Calculated properties

Q: What does r2SCAN give for tetragonal silicon(IV) oxide (SiO2) (space group I-42d)?
A: The fixed-lattice dE_CBM/dT at room temperature is -0.35 meV/K, the conduction band edge shift due to zero-point motion in a fixed cell is -245 meV and the CBM renormalization at room temperature without thermal expansion is -307 meV.

Task: estimate the r2SCAN result for tetragonal sodium orthothiostannate (Na4SnS4) (space group P-42_1c).
Answer: strongest IR peak position 218 1/cm, band strength A of the most intense IR absorption 505 km/mol, combined IR intensity of all vibrational modes 2069 km/mol and maximum polar-mode LO frequency ωLO 369 1/cm

Q: What does r2SCAN give for monoclinic BiP4O12 (space group C2/c)?
A: The per-axis rms displacement of Bi atoms from equilibrium at 0 K is 0.031 Å, the per-axis rms displacement of P atoms from equilibrium at 0 K is 0.042 Å and the per-axis rms displacement of O atoms from equilibrium at 0 K is 0.061 Å.

Task: estimate the r2SCAN+rVV10 result for orthorhombic La2TeS2 (space group Immm) (T/K = 300).
Answer: median vg of heat-carrying phonons along the κ_max direction 1.6 km s⁻¹ and median τ of heat-carrying phonons along the κ_max direction 8.7 ps

Q: What does HSE06 + SOC give for tetragonal thorium oxide selenide (ThOSe) (space group P4/nmm)?
A: The intrinsic Seebeck coefficient at 900 K with DOS scattering is -256 μV K⁻¹.

Q: What does HSE06 + SOC give for CB electrons in rhombohedral TaBa3NaO6 (space group R-3c)?
A: The thermopower S with 1e+18 carriers/cm³ at 900 K is -715 μV K⁻¹, the thermopower S with 1e+19 carriers/cm³ at 900 K is -516 μV K⁻¹, the thermopower S with 1e+20 carriers/cm³ at 900 K is -319 μV K⁻¹ and the thermopower S with 1e+21 carriers/cm³ at 900 K is -123 μV K⁻¹.

Q: What does r2SCAN+rVV10 give for trigonal ScLuRb2S4 (space group P-3m1)?
A: The first moment of the normalized rubidium partial phonon density of states is 89 1/cm, the first moment of the normalized lutetium partial phonon density of states is 108 1/cm, the first moment of the normalized scandium partial phonon density of states is 197 1/cm and the first moment of the normalized sulfur partial phonon density of states is 229 1/cm.

Q: What does HSE06 + SOC give for p-type carriers in orthorhombic ThSrBr6 (space group Pmma)?
A: The thermopower S with 1e+18 carriers/cm³ at 600 K is 654 μV K⁻¹, the thermopower S with 1e+19 carriers/cm³ at 600 K is 457 μV K⁻¹, the thermopower S with 1e+20 carriers/cm³ at 600 K is 265 μV K⁻¹ and the thermopower S with 1e+21 carriers/cm³ at 600 K is 104 μV K⁻¹.